Relaxed structures from a DFT study of the reaction AsH3(g) + Cl* → AsH2* + HCl(g) (exchange with a surface group; the molecule's H atom bonds to the surface group's Cl atom, and the rest of the molecule stays on the surface) at a surface Ga atom on otherwise clean GaSb(110)

They can include metastable forms and reference structures, such as a clean host or a free molecule. Learned potentials proposed many of the starting structures, and made any amorphous part.

A slab (AsClGa30H16Sb30), relaxed in r2SCAN+rVV10 with the first 24 atoms held:
78
Lattice="12.9505 0 0 0 12.2098 0 0 0 27.5" pbc="T T F"
H 2.158 3.586 6
H 6.475 3.586 6
H 10.792 3.586 6
H 2.158 9.691 6
H 6.475 9.691 6
H 10.792 9.691 6
H 0 0.906 6.122
H 4.317 0.906 6.122
H 8.634 0.906 6.122
H 0 7.011 6.122
H 4.317 7.011 6.122
H 8.634 7.011 6.122
Ga 0 0 7.404
Ga 4.317 0 7.404
Ga 8.634 0 7.404
Sb 2.158 4.579 7.404
Sb 6.475 4.579 7.404
Sb 10.792 4.579 7.404
Ga 0 6.105 7.404
Ga 4.317 6.105 7.404
Ga 8.634 6.105 7.404
Sb 2.158 10.684 7.404
Sb 6.475 10.684 7.404
Sb 10.792 10.684 7.404
Ga 2.159 2.962 9.497
Ga 6.474 2.976 9.523
Ga 10.792 2.975 9.523
Ga 2.161 9.079 9.522
Ga 6.474 9.074 9.515
Ga 10.789 9.073 9.514
Sb 4.32 1.441 9.578
Sb 12.948 1.443 9.576
Sb 8.633 1.452 9.572
Sb 4.316 7.549 9.58
Sb 0.001 7.552 9.578
Sb 8.632 7.551 9.576
Sb 2.166 4.489 11.658
Sb 6.478 4.485 11.711
Sb 10.787 4.49 11.709
Ga 4.328 6.023 11.721
Ga 8.63 6.024 11.715
Ga 12.949 6.013 11.708
Sb 2.159 10.572 11.724
Sb 6.486 10.574 11.706
Sb 10.775 10.58 11.699
Ga 4.327 12.098 11.702
Ga 8.627 12.127 11.703
Ga 12.942 12.097 11.697
Sb 4.359 1.458 13.838
Sb 8.62 1.477 13.846
Sb 12.911 1.464 13.826
Ga 2.159 2.903 13.775
Sb 12.948 7.572 13.839
Ga 10.767 3.026 13.933
Sb 4.331 7.535 13.875
Sb 8.628 7.553 13.882
Ga 6.463 9.102 13.932
Ga 10.787 9.104 13.919
Ga 6.482 3.058 13.962
Ga 2.185 9.091 13.956
Ga 0.012 11.686 15.507
Ga 4.36 11.679 15.53
Ga 8.626 11.68 15.519
Ga 8.609 5.559 15.593
Sb 2.189 4.56 15.819
Ga 12.788 5.803 15.768
Ga 4.491 5.957 15.989
Sb 10.759 4.236 16.308
Sb 6.473 4.253 16.336
Sb 2.177 10.431 16.275
Sb 6.495 10.366 16.297
Sb 10.803 10.4 16.259
H 2.09 3.52 17.169
Cl 4.133 7.212 17.789
As 0.162 7.135 17.951
H 1.138 8.279 17.998
H 11.915 7.778 18.589
H 0.649 6.322 19.116

A slab (AsClGa30H16Sb30), relaxed in r2SCAN+rVV10 with the first 24 atoms held:
78
Lattice="12.9505 0 0 0 12.2098 0 0 0 27.5" pbc="T T F"
H 2.158 3.586 6
H 6.475 3.586 6
H 10.792 3.586 6
H 2.158 9.691 6
H 6.475 9.691 6
H 10.792 9.691 6
H 0 0.906 6.122
H 4.317 0.906 6.122
H 8.634 0.906 6.122
H 0 7.011 6.122
H 4.317 7.011 6.122
H 8.634 7.011 6.122
Ga 0 0 7.404
Ga 4.317 0 7.404
Ga 8.634 0 7.404
Sb 2.158 4.579 7.404
Sb 6.475 4.579 7.404
Sb 10.792 4.579 7.404
Ga 0 6.105 7.404
Ga 4.317 6.105 7.404
Ga 8.634 6.105 7.404
Sb 2.158 10.684 7.404
Sb 6.475 10.684 7.404
Sb 10.792 10.684 7.404
Ga 2.16 2.958 9.498
Ga 6.473 2.973 9.519
Ga 10.794 2.971 9.52
Ga 2.165 9.076 9.52
Ga 6.478 9.074 9.516
Ga 10.785 9.074 9.515
Sb 0 1.438 9.58
Sb 4.319 1.438 9.58
Sb 8.632 1.452 9.568
Sb 4.319 7.549 9.58
Sb 8.633 7.545 9.579
Sb 0.002 7.559 9.57
Sb 2.168 4.491 11.661
Sb 6.476 4.479 11.703
Sb 10.791 4.486 11.706
Ga 4.332 6.021 11.717
Ga 8.63 6.014 11.716
Ga 12.948 6.01 11.692
Sb 2.16 10.56 11.727
Sb 6.49 10.579 11.706
Sb 10.777 10.582 11.702
Ga 4.319 12.093 11.703
Ga 8.635 12.134 11.701
Ga 12.948 12.097 11.707
Sb 4.356 1.44 13.845
Sb 8.631 1.501 13.833
Sb 12.936 1.466 13.842
Ga 2.178 2.924 13.794
Sb 12.931 7.598 13.825
Ga 6.471 3.046 13.946
Ga 10.796 3.034 13.94
Sb 4.341 7.523 13.878
Sb 8.615 7.521 13.876
Ga 6.476 9.096 13.924
Ga 10.742 9.103 13.923
Ga 2.199 9.08 13.963
Ga 12.754 5.654 15.541
Ga 0.037 11.673 15.513
Ga 4.315 11.652 15.537
Ga 8.64 11.706 15.498
Ga 8.585 5.71 15.799
Sb 2.201 4.6 15.861
Ga 4.566 5.955 15.998
Sb 6.484 4.192 16.309
Sb 10.741 4.245 16.327
Sb 2.162 10.362 16.31
Sb 6.503 10.397 16.265
Sb 10.802 10.419 16.25
H 2.019 3.516 17.165
Cl 4.386 7.255 17.79
As 8.424 7.121 17.963
H 9.284 8.326 18.232
H 7.08 7.662 18.353
H 8.738 6.327 19.201

A slab (AsClGa30H16Sb30), relaxed in r2SCAN+rVV10 with the first 24 atoms held:
78
Lattice="12.9505 0 0 0 12.2098 0 0 0 27.5" pbc="T T F"
H 2.158 3.586 6
H 6.475 3.586 6
H 10.792 3.586 6
H 2.158 9.691 6
H 6.475 9.691 6
H 10.792 9.691 6
H 0 0.906 6.122
H 4.317 0.906 6.122
H 8.634 0.906 6.122
H 0 7.011 6.122
H 4.317 7.011 6.122
H 8.634 7.011 6.122
Ga 0 0 7.404
Ga 4.317 0 7.404
Ga 8.634 0 7.404
Sb 2.158 4.579 7.404
Sb 6.475 4.579 7.404
Sb 10.792 4.579 7.404
Ga 0 6.105 7.404
Ga 4.317 6.105 7.404
Ga 8.634 6.105 7.404
Sb 2.158 10.684 7.404
Sb 6.475 10.684 7.404
Sb 10.792 10.684 7.404
Ga 2.163 2.956 9.495
Ga 6.469 2.97 9.517
Ga 10.793 2.965 9.514
Ga 2.166 9.08 9.525
Ga 6.474 9.076 9.519
Ga 10.788 9.076 9.516
Sb 0.001 1.439 9.58
Sb 4.32 1.433 9.583
Sb 8.629 1.451 9.569
Sb 4.318 7.548 9.581
Sb 8.632 7.55 9.575
Sb 0.004 7.558 9.569
Sb 2.17 4.484 11.663
Sb 6.473 4.476 11.705
Sb 10.792 4.476 11.7
Ga -0.001 6 11.683
Ga 4.328 6.022 11.72
Ga 8.632 6.003 11.702
Sb 2.163 10.57 11.729
Sb 6.487 10.581 11.709
Sb 10.778 10.592 11.698
Ga 0 12.103 11.71
Ga 4.324 12.104 11.716
Ga 8.629 12.134 11.704
Ga 2.189 2.917 13.799
Sb 12.94 7.606 13.796
Sb 4.357 1.42 13.865
Sb 8.621 1.475 13.856
Sb 12.946 1.451 13.861
Ga 6.465 3.035 13.946
Ga 10.792 2.998 13.92
Sb 4.33 7.545 13.868
Sb 8.619 7.549 13.852
Ga 6.466 9.11 13.935
Ga 10.762 9.112 13.913
Ga 2.191 9.106 13.973
Ga 12.748 5.668 15.503
Ga 0.018 11.651 15.535
Ga 8.63 11.668 15.522
Ga 8.62 5.568 15.562
Ga 4.329 11.779 15.743
Sb 2.195 4.621 15.846
Ga 4.551 6.006 15.998
Sb 10.756 4.237 16.315
Sb 6.491 4.257 16.304
Sb 6.501 10.35 16.282
Sb 2.157 10.361 16.312
Sb 10.792 10.374 16.262
H 1.976 3.56 17.167
Cl 4.335 7.249 17.806
As 4.437 0.969 17.953
H 3.462 2.06 18.313
H 5.7 1.682 18.352
H 4.262 0.121 19.184

A slab (AsClGa30H16Sb30), relaxed in r2SCAN+rVV10 with the first 24 atoms held:
78
Lattice="12.9505 0 0 0 12.2098 0 0 0 25" pbc="T T F"
H 2.158 3.586 6
H 6.475 3.586 6
H 10.792 3.586 6
H 2.158 9.691 6
H 6.475 9.691 6
H 10.792 9.691 6
H 0 0.906 6.122
H 4.317 0.906 6.122
H 8.634 0.906 6.122
H 0 7.011 6.122
H 4.317 7.011 6.122
H 8.634 7.011 6.122
Ga 0 0 7.404
Ga 4.317 0 7.404
Ga 8.634 0 7.404
Sb 2.158 4.579 7.404
Sb 6.475 4.579 7.404
Sb 10.792 4.579 7.404
Ga 0 6.105 7.404
Ga 4.317 6.105 7.404
Ga 8.634 6.105 7.404
Sb 2.158 10.684 7.404
Sb 6.475 10.684 7.404
Sb 10.792 10.684 7.404
Ga 2.161 2.959 9.496
Ga 6.475 2.975 9.522
Ga 10.792 2.974 9.521
Ga 2.162 9.076 9.521
Ga 6.473 9.071 9.513
Ga 10.791 9.071 9.512
Sb -0.001 1.443 9.576
Sb 4.322 1.44 9.578
Sb 8.633 1.45 9.571
Sb 4.316 7.545 9.582
Sb 0.003 7.551 9.577
Sb 8.632 7.55 9.576
Sb 2.167 4.488 11.658
Sb 6.48 4.484 11.711
Sb 10.79 4.488 11.707
Ga 0 6.012 11.706
Ga 4.329 6.021 11.724
Ga 8.633 6.02 11.714
Sb 2.16 10.569 11.724
Sb 6.489 10.572 11.705
Sb 10.777 10.579 11.698
Ga 4.328 12.095 11.7
Ga 8.628 12.125 11.7
Ga 12.943 12.095 11.695
Sb 4.36 1.457 13.835
Sb 8.622 1.476 13.842
Sb 12.914 1.462 13.825
Ga 2.161 2.902 13.775
Sb 12.947 7.57 13.839
Ga 10.769 3.024 13.932
Sb 4.33 7.535 13.878
Sb 8.629 7.552 13.881
Ga 6.463 9.099 13.932
Ga 10.788 9.103 13.919
Ga 6.483 3.056 13.961
Ga 2.183 9.089 13.957
Ga 0.012 11.685 15.507
Ga 4.36 11.679 15.528
Ga 8.627 11.681 15.516
Ga 8.611 5.558 15.59
Sb 2.19 4.559 15.819
Ga 12.787 5.801 15.768
Ga 4.497 5.956 15.988
Sb 10.76 4.234 16.306
Sb 6.477 4.251 16.334
Sb 2.178 10.432 16.274
Sb 6.495 10.367 16.292
Sb 10.802 10.399 16.258
H 2.082 3.518 17.168
Cl 4.143 7.203 17.797
As 0.166 7.129 17.945
H 1.149 8.267 17.98
H 11.928 7.789 18.581
H 0.651 6.317 19.112

A slab (AsClGa30H16Sb30), relaxed in r2SCAN+rVV10 with the first 24 atoms held:
78
Lattice="12.9505 0 0 0 12.2098 0 0 0 25" pbc="T T F"
H 2.158 3.586 6
H 6.475 3.586 6
H 10.792 3.586 6
H 2.158 9.691 6
H 6.475 9.691 6
H 10.792 9.691 6
H 0 0.906 6.122
H 4.317 0.906 6.122
H 8.634 0.906 6.122
H 0 7.011 6.122
H 4.317 7.011 6.122
H 8.634 7.011 6.122
Ga 0 0 7.404
Ga 4.317 0 7.404
Ga 8.634 0 7.404
Sb 2.158 4.579 7.404
Sb 6.475 4.579 7.404
Sb 10.792 4.579 7.404
Ga 0 6.105 7.404
Ga 4.317 6.105 7.404
Ga 8.634 6.105 7.404
Sb 2.158 10.684 7.404
Sb 6.475 10.684 7.404
Sb 10.792 10.684 7.404
Ga 2.16 2.959 9.498
Ga 6.473 2.973 9.519
Ga 10.793 2.971 9.52
Ga 2.165 9.076 9.52
Ga 6.478 9.074 9.516
Ga 10.785 9.074 9.515
Sb 0 1.438 9.58
Sb 4.319 1.438 9.58
Sb 8.632 1.452 9.568
Sb 4.32 7.549 9.58
Sb 8.633 7.545 9.579
Sb 0.002 7.559 9.57
Sb 2.168 4.492 11.661
Sb 6.475 4.479 11.704
Sb 10.791 4.486 11.706
Ga 4.331 6.021 11.717
Ga 8.63 6.014 11.716
Ga 12.948 6.011 11.692
Sb 2.159 10.56 11.727
Sb 6.489 10.58 11.706
Sb 10.777 10.582 11.702
Ga 4.319 12.093 11.703
Ga 8.635 12.134 11.701
Ga 12.948 12.096 11.707
Sb 4.356 1.44 13.845
Sb 8.631 1.501 13.834
Sb 12.936 1.466 13.842
Ga 2.178 2.924 13.794
Sb 12.931 7.598 13.825
Ga 6.471 3.047 13.947
Ga 10.796 3.034 13.94
Sb 4.341 7.524 13.878
Sb 8.615 7.521 13.876
Ga 6.476 9.096 13.924
Ga 10.742 9.103 13.923
Ga 2.199 9.08 13.963
Ga 12.754 5.654 15.541
Ga 0.037 11.674 15.513
Ga 4.315 11.652 15.537
Ga 8.64 11.706 15.498
Ga 8.585 5.71 15.799
Sb 2.2 4.599 15.86
Ga 4.565 5.956 15.998
Sb 6.483 4.193 16.309
Sb 10.741 4.246 16.327
Sb 2.162 10.363 16.309
Sb 6.503 10.397 16.264
Sb 10.802 10.419 16.251
H 2.019 3.515 17.164
Cl 4.382 7.256 17.79
As 8.419 7.135 17.956
H 9.257 8.36 18.206
H 7.066 7.646 18.353
H 8.761 6.356 19.197

A slab (AsClGa30H16Sb30), relaxed in r2SCAN+rVV10 with the first 24 atoms held:
78
Lattice="12.9505 0 0 0 12.2098 0 0 0 25" pbc="T T F"
H 2.158 3.586 6
H 6.475 3.586 6
H 10.792 3.586 6
H 2.158 9.691 6
H 6.475 9.691 6
H 10.792 9.691 6
H 0 0.906 6.122
H 4.317 0.906 6.122
H 8.634 0.906 6.122
H 0 7.011 6.122
H 4.317 7.011 6.122
H 8.634 7.011 6.122
Ga 0 0 7.404
Ga 4.317 0 7.404
Ga 8.634 0 7.404
Sb 2.158 4.579 7.404
Sb 6.475 4.579 7.404
Sb 10.792 4.579 7.404
Ga 0 6.105 7.404
Ga 4.317 6.105 7.404
Ga 8.634 6.105 7.404
Sb 2.158 10.684 7.404
Sb 6.475 10.684 7.404
Sb 10.792 10.684 7.404
Ga 2.158 2.961 9.501
Ga 6.472 2.973 9.517
Ga 10.794 2.973 9.523
Ga 2.163 9.077 9.52
Ga 6.478 9.077 9.518
Ga 10.786 9.076 9.515
Sb -0.001 1.439 9.582
Sb 4.317 1.438 9.579
Sb 8.632 1.452 9.569
Sb 8.633 7.546 9.581
Sb 0 7.56 9.569
Sb 4.319 7.551 9.579
Sb 2.162 4.497 11.662
Sb 6.472 4.482 11.697
Sb 10.788 4.491 11.709
Ga 4.329 6.023 11.717
Ga 8.624 6.019 11.721
Ga 12.944 6.016 11.693
Sb 2.159 10.558 11.728
Sb 6.488 10.579 11.711
Sb 10.781 10.583 11.701
Ga 0.002 12.1 11.712
Ga 4.317 12.093 11.703
Ga 8.636 12.129 11.698
Sb 4.345 1.456 13.835
Sb 8.634 1.499 13.823
Ga 2.17 2.943 13.805
Sb 12.931 7.595 13.83
Sb 12.937 1.461 13.854
Ga 6.476 3.042 13.931
Ga 10.799 3.029 13.936
Sb 4.345 7.522 13.879
Sb 8.616 7.52 13.886
Ga 6.476 9.099 13.934
Ga 10.742 9.103 13.918
Ga 2.2 9.078 13.964
Ga 0.011 11.659 15.523
Ga 4.287 11.677 15.526
Ga 8.623 11.714 15.495
Ga 12.757 5.655 15.553
Ga 8.6 5.697 15.804
Sb 2.212 4.62 15.882
Ga 4.599 5.951 15.994
Sb 6.498 4.175 16.292
Sb 10.751 4.228 16.329
Sb 2.153 10.367 16.31
Sb 6.472 10.432 16.259
Sb 10.77 10.404 16.254
H 2.036 3.525 17.177
Cl 4.576 7.256 17.787
As 8.505 7.129 17.97
H 7.65 8.364 18.04
H 9.771 7.669 18.574
H 7.975 6.39 19.166

A slab (AsClGa30H16Sb30), relaxed in r2SCAN+rVV10 with the first 24 atoms held:
78
Lattice="12.9505 0 0 0 12.2098 0 0 0 25" pbc="T T F"
H 2.158 3.586 6
H 6.475 3.586 6
H 10.792 3.586 6
H 2.158 9.691 6
H 6.475 9.691 6
H 10.792 9.691 6
H 0 0.906 6.122
H 4.317 0.906 6.122
H 8.634 0.906 6.122
H 0 7.011 6.122
H 4.317 7.011 6.122
H 8.634 7.011 6.122
Ga 0 0 7.404
Ga 4.317 0 7.404
Ga 8.634 0 7.404
Sb 2.158 4.579 7.404
Sb 6.475 4.579 7.404
Sb 10.792 4.579 7.404
Ga 0 6.105 7.404
Ga 4.317 6.105 7.404
Ga 8.634 6.105 7.404
Sb 2.158 10.684 7.404
Sb 6.475 10.684 7.404
Sb 10.792 10.684 7.404
Ga 2.159 2.962 9.497
Ga 6.474 2.976 9.523
Ga 10.792 2.975 9.523
Ga 2.16 9.079 9.522
Ga 6.474 9.074 9.515
Ga 10.789 9.073 9.514
Sb 4.319 1.441 9.578
Sb 12.948 1.443 9.576
Sb 8.633 1.452 9.572
Sb 4.316 7.549 9.58
Sb 0.001 7.552 9.578
Sb 8.632 7.551 9.576
Sb 2.166 4.489 11.658
Sb 6.478 4.485 11.711
Sb 10.786 4.49 11.709
Ga 4.328 6.023 11.721
Ga 8.63 6.024 11.715
Ga 12.949 6.013 11.708
Sb 2.159 10.572 11.724
Sb 6.486 10.574 11.706
Sb 10.775 10.58 11.699
Ga 4.327 12.098 11.702
Ga 8.627 12.127 11.703
Ga 12.942 12.097 11.697
Sb 4.359 1.458 13.838
Sb 8.62 1.477 13.846
Sb 12.911 1.464 13.826
Ga 2.159 2.903 13.775
Sb 12.948 7.572 13.839
Ga 10.767 3.026 13.933
Sb 4.331 7.535 13.875
Sb 8.628 7.553 13.882
Ga 6.463 9.102 13.932
Ga 10.787 9.104 13.919
Ga 6.482 3.058 13.962
Ga 2.185 9.091 13.955
Ga 0.012 11.686 15.507
Ga 4.36 11.679 15.53
Ga 8.626 11.68 15.519
Ga 8.609 5.559 15.593
Sb 2.188 4.56 15.819
Ga 12.788 5.803 15.767
Ga 4.491 5.957 15.989
Sb 10.759 4.236 16.308
Sb 6.473 4.253 16.336
Sb 2.177 10.431 16.275
Sb 6.495 10.366 16.297
Sb 10.803 10.4 16.259
H 2.09 3.52 17.169
Cl 4.133 7.212 17.789
As 0.162 7.135 17.95
H 1.137 8.279 17.997
H 11.915 7.779 18.589
H 0.648 6.322 19.116

A slab (AsClGa30H16Sb30), relaxed in r2SCAN+rVV10 with the first 24 atoms held:
78
Lattice="12.9505 0 0 0 12.2098 0 0 0 25" pbc="T T F"
H 2.158 3.586 6
H 6.475 3.586 6
H 10.792 3.586 6
H 2.158 9.691 6
H 6.475 9.691 6
H 10.792 9.691 6
H 0 0.906 6.122
H 4.317 0.906 6.122
H 8.634 0.906 6.122
H 0 7.011 6.122
H 4.317 7.011 6.122
H 8.634 7.011 6.122
Ga 0 0 7.404
Ga 4.317 0 7.404
Ga 8.634 0 7.404
Sb 2.158 4.579 7.404
Sb 6.475 4.579 7.404
Sb 10.792 4.579 7.404
Ga 0 6.105 7.404
Ga 4.317 6.105 7.404
Ga 8.634 6.105 7.404
Sb 2.158 10.684 7.404
Sb 6.475 10.684 7.404
Sb 10.792 10.684 7.404
Ga 2.16 2.958 9.498
Ga 6.473 2.973 9.519
Ga 10.793 2.971 9.52
Ga 2.165 9.076 9.52
Ga 6.478 9.074 9.516
Ga 10.785 9.074 9.515
Sb 0 1.438 9.58
Sb 4.319 1.438 9.58
Sb 8.632 1.452 9.568
Sb 4.319 7.549 9.58
Sb 8.633 7.545 9.579
Sb 0.002 7.559 9.57
Sb 2.168 4.491 11.661
Sb 6.476 4.479 11.703
Sb 10.791 4.487 11.706
Ga 4.331 6.021 11.717
Ga 8.63 6.014 11.716
Ga 12.948 6.01 11.692
Sb 2.16 10.56 11.727
Sb 6.49 10.579 11.706
Sb 10.777 10.582 11.702
Ga 4.319 12.093 11.703
Ga 8.635 12.134 11.701
Ga 12.948 12.097 11.707
Sb 4.356 1.44 13.845
Sb 8.631 1.501 13.833
Sb 12.936 1.466 13.842
Ga 2.178 2.924 13.794
Sb 12.931 7.598 13.825
Ga 6.471 3.046 13.946
Ga 10.796 3.034 13.94
Sb 4.341 7.523 13.878
Sb 8.615 7.521 13.876
Ga 6.476 9.096 13.924
Ga 10.742 9.103 13.923
Ga 2.199 9.08 13.963
Ga 12.753 5.654 15.541
Ga 0.037 11.673 15.513
Ga 4.315 11.652 15.537
Ga 8.64 11.706 15.498
Ga 8.585 5.71 15.799
Sb 2.201 4.6 15.861
Ga 4.566 5.955 15.998
Sb 6.483 4.192 16.309
Sb 10.741 4.245 16.327
Sb 2.162 10.362 16.31
Sb 6.503 10.397 16.265
Sb 10.802 10.419 16.25
H 2.019 3.516 17.165
Cl 4.385 7.255 17.79
As 8.424 7.122 17.963
H 9.284 8.326 18.232
H 7.08 7.662 18.353
H 8.738 6.327 19.201

A slab (AsClGa30H16Sb30), relaxed in r2SCAN+rVV10 with the first 24 atoms held:
78
Lattice="12.9505 0 0 0 12.2098 0 0 0 25" pbc="T T F"
H 2.158 3.586 6
H 6.475 3.586 6
H 10.792 3.586 6
H 2.158 9.691 6
H 6.475 9.691 6
H 10.792 9.691 6
H 0 0.906 6.122
H 4.317 0.906 6.122
H 8.634 0.906 6.122
H 0 7.011 6.122
H 4.317 7.011 6.122
H 8.634 7.011 6.122
Ga 0 0 7.404
Ga 4.317 0 7.404
Ga 8.634 0 7.404
Sb 2.158 4.579 7.404
Sb 6.475 4.579 7.404
Sb 10.792 4.579 7.404
Ga 0 6.105 7.404
Ga 4.317 6.105 7.404
Ga 8.634 6.105 7.404
Sb 2.158 10.684 7.404
Sb 6.475 10.684 7.404
Sb 10.792 10.684 7.404
Ga 2.163 2.956 9.495
Ga 6.469 2.97 9.517
Ga 10.793 2.965 9.514
Ga 2.166 9.08 9.525
Ga 6.474 9.076 9.519
Ga 10.788 9.076 9.516
Sb 0.001 1.439 9.58
Sb 4.32 1.433 9.583
Sb 8.629 1.451 9.569
Sb 4.318 7.548 9.581
Sb 8.632 7.55 9.575
Sb 0.004 7.558 9.569
Sb 2.17 4.484 11.663
Sb 6.473 4.476 11.705
Sb 10.792 4.476 11.7
Ga -0.001 6 11.683
Ga 4.328 6.022 11.72
Ga 8.632 6.003 11.702
Sb 2.163 10.57 11.729
Sb 6.487 10.581 11.709
Sb 10.778 10.592 11.698
Ga 0 12.103 11.71
Ga 4.324 12.104 11.716
Ga 8.629 12.134 11.704
Ga 2.189 2.917 13.799
Sb 12.94 7.606 13.796
Sb 4.357 1.42 13.865
Sb 8.621 1.475 13.856
Sb 12.946 1.451 13.861
Ga 6.465 3.035 13.946
Ga 10.792 2.998 13.92
Sb 4.33 7.545 13.868
Sb 8.619 7.549 13.852
Ga 6.466 9.11 13.935
Ga 10.762 9.112 13.913
Ga 2.191 9.106 13.973
Ga 12.748 5.668 15.503
Ga 0.018 11.651 15.535
Ga 8.63 11.668 15.522
Ga 8.62 5.568 15.562
Ga 4.329 11.779 15.743
Sb 2.195 4.621 15.846
Ga 4.55 6.006 15.998
Sb 10.756 4.237 16.315
Sb 6.491 4.257 16.304
Sb 6.501 10.35 16.282
Sb 2.157 10.361 16.312
Sb 10.792 10.374 16.262
H 1.976 3.56 17.167
Cl 4.335 7.249 17.806
As 4.437 0.969 17.953
H 3.462 2.06 18.313
H 5.7 1.682 18.352
H 4.261 0.121 19.184

A slab (AsGa30H15Sb30), relaxed in r2SCAN+rVV10 with the first 24 atoms held:
76
Lattice="12.9505 0 0 0 12.2098 0 0 0 25" pbc="T T F"
H 2.158 3.586 6
H 6.475 3.586 6
H 10.792 3.586 6
H 2.158 9.691 6
H 6.475 9.691 6
H 10.792 9.691 6
H 0 0.906 6.122
H 4.317 0.906 6.122
H 8.634 0.906 6.122
H 0 7.011 6.122
H 4.317 7.011 6.122
H 8.634 7.011 6.122
Ga 0 0 7.404
Ga 4.317 0 7.404
Ga 8.634 0 7.404
Sb 2.158 4.579 7.404
Sb 6.475 4.579 7.404
Sb 10.792 4.579 7.404
Ga 0 6.105 7.404
Ga 4.317 6.105 7.404
Ga 8.634 6.105 7.404
Sb 2.158 10.684 7.404
Sb 6.475 10.684 7.404
Sb 10.792 10.684 7.404
Ga 2.159 2.962 9.5
Ga 6.475 2.97 9.519
Ga 10.795 2.974 9.517
Ga 2.151 9.079 9.522
Ga 6.477 9.076 9.516
Ga 10.795 9.076 9.516
Sb -0.001 1.441 9.579
Sb 4.318 1.44 9.58
Sb 8.636 1.45 9.571
Sb -0.001 7.547 9.584
Sb 4.314 7.557 9.57
Sb 8.635 7.552 9.577
Sb 2.151 4.492 11.663
Sb 6.484 4.485 11.705
Sb 10.794 4.478 11.703
Ga 4.323 6.008 11.692
Ga 8.644 6.018 11.712
Ga 12.938 6.023 11.729
Sb 2.153 10.568 11.725
Sb 6.485 10.586 11.7
Sb 10.784 10.579 11.705
Ga 4.314 12.104 11.711
Ga 8.635 12.125 11.699
Ga 12.946 12.106 11.71
Sb 8.646 1.469 13.843
Ga 2.139 2.945 13.811
Sb 4.325 7.601 13.815
Sb 4.327 1.468 13.851
Sb 12.914 1.455 13.857
Ga 6.484 3.006 13.923
Ga 10.781 3.047 13.948
Sb 12.929 7.5 13.903
Sb 8.651 7.55 13.875
Ga 6.505 9.112 13.92
Ga 10.821 9.096 13.921
Ga 2.102 9.082 13.953
Ga 4.503 5.653 15.522
Ga 0.01 11.656 15.537
Ga 4.321 11.664 15.513
Ga 8.642 11.672 15.517
Ga 8.674 5.551 15.576
Sb 2.093 4.633 15.873
Ga 12.715 6.05 16.122
Sb 6.518 4.237 16.315
Sb 10.8 4.234 16.309
Sb 2.176 10.379 16.292
Sb 6.483 10.382 16.271
Sb 10.793 10.375 16.274
H 2.298 3.549 17.174
As 0.016 7.408 18.149
H 11.481 7.275 18.449
H 0.324 6.151 18.955

A slab (AsGa30H15Sb30), relaxed in r2SCAN+rVV10 with the first 24 atoms held:
76
Lattice="12.9505 0 0 0 12.2098 0 0 0 25" pbc="T T F"
H 2.158 3.586 6
H 6.475 3.586 6
H 10.792 3.586 6
H 2.158 9.691 6
H 6.475 9.691 6
H 10.792 9.691 6
H 0 0.906 6.122
H 4.317 0.906 6.122
H 8.634 0.906 6.122
H 0 7.011 6.122
H 4.317 7.011 6.122
H 8.634 7.011 6.122
Ga 0 0 7.404
Ga 4.317 0 7.404
Ga 8.634 0 7.404
Sb 2.158 4.579 7.404
Sb 6.475 4.579 7.404
Sb 10.792 4.579 7.404
Ga 0 6.105 7.404
Ga 4.317 6.105 7.404
Ga 8.634 6.105 7.404
Sb 2.158 10.684 7.404
Sb 6.475 10.684 7.404
Sb 10.792 10.684 7.404
Ga 2.158 2.961 9.5
Ga 6.475 2.97 9.519
Ga 10.795 2.973 9.517
Ga 2.151 9.079 9.522
Ga 6.478 9.077 9.516
Ga 10.795 9.077 9.516
Sb -0.001 1.44 9.58
Sb 4.318 1.44 9.58
Sb 8.636 1.45 9.571
Sb 12.949 7.547 9.584
Sb 4.315 7.558 9.57
Sb 8.635 7.552 9.577
Sb 2.152 4.49 11.664
Sb 6.484 4.485 11.705
Sb 10.795 4.477 11.703
Ga 4.323 6.007 11.69
Ga 8.644 6.017 11.712
Ga 12.939 6.02 11.726
Sb 2.154 10.568 11.725
Sb 6.485 10.587 11.701
Sb 10.785 10.58 11.705
Ga 4.314 12.105 11.712
Ga 8.636 12.125 11.7
Ga 12.947 12.107 11.712
Sb 8.647 1.469 13.844
Ga 2.138 2.948 13.817
Sb 4.326 7.601 13.813
Sb 4.325 1.468 13.853
Sb 12.917 1.451 13.863
Ga 6.484 3.005 13.922
Ga 10.784 3.045 13.948
Sb 8.652 7.549 13.874
Sb 12.929 7.499 13.897
Ga 6.505 9.112 13.919
Ga 10.821 9.096 13.921
Ga 2.103 9.081 13.953
Ga 4.501 5.654 15.522
Ga 0.01 11.65 15.542
Ga 4.32 11.661 15.512
Ga 8.643 11.672 15.517
Ga 8.675 5.55 15.576
Sb 2.09 4.64 15.878
Ga 12.708 6.056 16.118
Sb 6.516 4.238 16.315
Sb 10.801 4.233 16.309
Sb 2.178 10.374 16.295
Sb 6.483 10.381 16.27
Sb 10.792 10.371 16.276
H 2.297 3.558 17.182
As 12.922 7.441 18.134
H 11.464 7.193 18.489
H 0.412 6.219 18.934
